{"formula": "BaPd2Zn", "sg": "Pmmn, orthorhombic", "xc": "DFT-PBEsol", "ΔEf [eV/atom]": -0.53}
{"formula": "Pd2Cu5", "sg": "C2/c, monoclinic", "xc": "DFT-r2SCAN", "ΔEf [eV/atom]": -0.08}
{"formula": "MgCd6Se5Te2", "sg": "R3m, rhombohedral", "xc": "PET-MAD-S 1.6 (machine-learned potential)", "ΔEf [eV/atom]": -0.78}
{"formula": "SbAsTe3", "sg": "P1, triclinic", "xc": "DFT-PBEsol", "ΔEf [eV/atom]": -0.02}
{"formula": "UIr6Ge6", "sg": "P6/mmm, hexagonal", "xc": "DFT-HSE06", "remark": "not the ground state", "ΔEf [eV/atom]": -0.46}
{"formula": "Sr4Zr3O10", "sg": "I4/mmm, tetragonal", "xc": "MACE-MPA-0 (machine-learned potential)", "ΔEf [eV/atom]": -3.30}
{"formula": "CuRu4Ni3", "sg": "P2/m, monoclinic", "xc": "DFT-PBEsol", "ΔEf [eV/atom]": 0.19}
{"formula": "ZnAlSbSe", "sg": "R3m, rhombohedral", "xc": "RPA@r2SCAN", "ΔEf [eV/atom]": -0.59}
{"formula": "Ti3Ta7", "sg": "C2/m", "xc": "PET-MAD-S 1.6 (machine-learned potential)", "ΔEf [eV/atom]": 0.04}
{"formula": "Ti5Mg3", "sg": "Cmmm", "xc": "DFT-HSE06", "ΔEf [eV/atom]": 0.25}
{"formula": "Ni3AgCu4", "sg": "P2/m, monoclinic", "xc": "DFT-PBEsol", "ΔEf [eV/atom]": 0.09}
{"formula": "Mn4FeRu3Ni4Al4", "sg": "P-43m, cubic", "xc": "DFT-PBEsol", "ΔEf [eV/atom]": -0.31}
{"formula": "Sn3As2Se6", "sg": "P-3, trigonal", "xc": "LAK", "remark": "doubtful: it includes the strain energy of another functional's geometry", "ΔEf [eV/atom]": -0.18}
{"formula": "SrHg5P4", "sg": "P-3m1", "xc": "SOGGA", "ΔEf [eV/atom]": -0.04}
{"formula": "Ti2MoRuN4", "sg": "P-6m2, hexagonal", "xc": "SevenNet-l3i5 (machine-learned potential)", "ΔEf [eV/atom]": -0.74}
{"formula": "Co3PtPd3Al", "sg": "C2/c, monoclinic", "xc": "BEEF-vdW", "remark": "doubtful: it includes the strain energy of another functional's geometry", "ΔEf [eV/atom]": -0.11}
{"formula": "Y2Rh6Al3B", "sg": "P-6m2, hexagonal", "xc": "DFT-HSE06", "ΔEf [eV/atom]": -1.01}
{"formula": "CuV2Se4", "sg": "C2/m, monoclinic", "xc": "DFT-r2SCAN", "ΔEf [eV/atom]": -0.66}
{"formula": "Cu4SnSiS6", "sg": "Cm, monoclinic", "xc": "r2SCAN+SOC", "remark": "doubtful: it includes the strain energy of another functional's geometry", "ΔEf [eV/atom]": -0.50}
{"formula": "Pb3HgTe4", "sg": "R-3m, rhombohedral", "xc": "DFT-r2SCAN", "ΔEf [eV/atom]": -0.37}
{"formula": "NaInSbH", "sg": "P6_3mc, hexagonal", "xc": "DFT-PBEsol", "ΔEf [eV/atom]": -0.17}
{"formula": "TiTa2Fe3", "sg": "P4/mmm, tetragonal", "xc": "DFT-r2SCAN", "remark": "doubtful", "ΔEf [eV/atom]": -0.11}
{"formula": "Sr2CrO3H", "sg": "Immm", "xc": "rMS-RPBEl", "remark": "not the ground state; doubtful: it includes the strain energy of another functional's geometry", "ΔEf [eV/atom]": -2.01}
{"formula": "Co3AlS4", "sg": "I-42m, tetragonal", "xc": "MACE-MPA-0 (machine-learned potential)", "ΔEf [eV/atom]": -0.45}
{"formula": "LiPtNiGa", "sg": "F-43m", "xc": "DFT-PBEsol", "ΔEf [eV/atom]": -0.53}
{"formula": "tungsten sulfoselenide", "sg": "Imm2, orthorhombic", "xc": "BEEF-vdW", "remark": "doubtful: it includes the strain energy of another functional's geometry", "ΔEf [eV/atom]": -0.64}
{"formula": "LiNbPt2", "sg": "P4/mmm, tetragonal", "xc": "PET-OMAD-S (machine-learned potential)", "ΔEf [eV/atom]": -0.61}
{"formula": "CsLiZrF6", "sg": "P312", "xc": "DFT-HSE06", "ΔEf [eV/atom]": -3.58}
{"formula": "lead borophosphate", "sg": "P3_221, trigonal", "xc": "MACE-MPA-0 (machine-learned potential)", "ΔEf [eV/atom]": -2.28}
{"formula": "YMnCuP2", "sg": "I-4m2, tetragonal", "xc": "MACE-MPA-0 (machine-learned potential)", "remark": "not the ground state", "ΔEf [eV/atom]": -0.75}
{"formula": "Pb2IrO4", "sg": "P4/mmm, tetragonal", "xc": "DFT-r2SCAN", "remark": "doubtful: a missing or small moment may come from starting with too little spin, or none", "ΔEf [eV/atom]": -0.81}
{"formula": "K5PtAuO2", "sg": "P4/mmm, tetragonal", "xc": "DFT (LDA)", "remark": "doubtful: it includes the strain energy of another functional's geometry", "ΔEf [eV/atom]": -0.82}